crystal; symmetry; system; functional; surface energy [J/m²]
Nb3Mo2Ru; Cmmm; (010) surface, 13.5 Å film; PET-OMat-S (machine-learned potential); 2.42